First-principles data

CaZn [Cmcm] by r2SCAN → C11 39.6 GPa, C12 29.5 GPa, C13 28.2 GPa, C22 44.7 GPa, C23 28.7 GPa, C33 60.6 GPa
Y₃Ba₂S₆ [#12] by r2SCAN+rVV10 → C11 103 GPa, C12 30.3 GPa, C13 38.2 GPa, C22 103 GPa, C23 38.4 GPa, C33 102 GPa